Calculated properties

According to PBEsol, NaMgBN₂ in I-4m2 has a formation enthalpy of -0.71 eV atom⁻¹.
At the r2SCAN+SOC level, In2Ga2AsSbP2 in Pm (at 2 GPa) shows an atomic volume of 24.9 Å3/atom.
At the optB86b-vdW level, Ta4Pt3 in P6/mmm shows a N(E) within ~0.2 eV of E_F of 0.579 states/eV per atom.
At the r2SCAN level, rutile germanium dioxide in P4₂/mnm (biaxially strained by -1% in the (110) plane) shows a ΔE vs. the undeformed cell of 4.603 meV/atom and a mean in-plane stress σ_∥ (positive = tensile) of -7.343 GPa.
According to LAK, K3RbS2 in P-4m2 (at 0.5 GPa) has a calculated lowest direct band-gap energy E_dir of 2.641 eV.
According to HSE06+D3(BJ), Ga₂Al₂Te₅Se in Cm has a harmonic mean of the directional hole effective masses of 0.377 m_0, a maximum zone-centre phonon frequency ω_max of the modelled cell of 314.1 cm-1 and an energy of mixing ΔE_mix (reference states: GaAlSe₃ and GaAlTe₃, both in space group Cmc21) of 11.51 meV/atom.
According to PBEsol, LiIrBi2O6 in R3 (-3.6% biaxial strain in the (11-20) plane) has a lowest zone-center optical phonon frequency (negative if imaginary) of 91.18 cm-1.
At the PET-OMAD-S (machine-learned potential) level, SnGe2STe2 in P3m1 (at 1 GPa) shows an atomic volume of 24.8 Å3/atom.
According to HSE06, TiSnTaS₆ in P3m1 (remark: doubtful: it includes the strain energy of another functional's geometry) has a formation enthalpy of -0.97 eV atom⁻¹.
At the SevenNet-l3i5 (machine-learned potential) level, LaGaF₆ in Fm-3m shows an atomic volume of 19.2 Å3/atom.
According to HSE06, AlB4N5 in R3m has a calculated VBM–CBM gap of 4.23 eV.
At the PBEsol level, TiNbIn2 in P4/mmm shows a K_0 of 126 GPa.
At the PBEsol level, beta-zirconium monosilicide (uniaxial strain ∥ [010]: -1.2%) shows a lowest zone-center optical phonon frequency (negative if imaginary) of 162.3 cm-1.
According to r2SCAN, TiHfCr₄ in F-43m has an atomic volume of 13.9 Å3/atom.
At the PBEsol level, In₃GaSb₂As₂ in Cm shows an atomic volume of 29.7 Å3/atom.
At the r2SCAN level, Zr₂PtIrSi₂ in Pmn2₁ shows a formation enthalpy of -1.22 eV atom⁻¹.
At the PBEsol level, HfIrSn in F-43m shows an atomic volume of 20.8 Å3/atom.
According to OFR2, BaTiP₂ in R-3m has an atomic volume of 22.2 Å3/atom.
According to PBEsol, Ca₂LaSc in P4mm has an in-plane ρλ product of 35.12 10⁻¹⁶ Ω m², a ρλ along the c-axis of 40.66 10⁻¹⁶ Ω m², a polycrystalline Poisson's ratio ν (Hill average) of 0.268, a polycrystalline P-wave velocity of 3.697 km/s, a S-wave velocity of the polycrystalline material of 2.082 km/s and an elastic Debye temperature θ_D of 212.3 K.
According to HSE06, ZrGaAl₂ in I4/mmm has a lowest zone-center optical phonon frequency (negative if imaginary) of 80.01 cm-1.
At the SCAN+rVV10 level, TiAg3 in P63/mmc shows a N(E) within ~0.4 eV of E_F of 0.758 states/eV per atom, a degree of spin polarisation around E_F of 34.83 %, a highest spin moment of any atom of 1.096 Bohr magnetons and a mixing energy relative to Ti and Ag in the P63/mmc structure of 99.80 meV/atom.
According to r2SCAN, InGa₃As₂Sb₂ in Amm2 (at p = 2 GPa) has a lowest zone-center optical phonon frequency (negative if imaginary) of 41.02 cm-1.
According to LDA, Sc₃Pd₂Ni in P4/mmm has a N(E) within ~0.2 eV of E_F of 0.627 states/eV per atom.
According to PBEsol, TiCo₂Pt in P4/mmm (biaxially strained by -2.25% in the (001) plane) (remark: doubtful: the cells may be in different spin or electronic states, so their differences needn't come from the stated change) has a lowest zone-center optical phonon frequency (negative if imaginary) of 161.0 cm-1.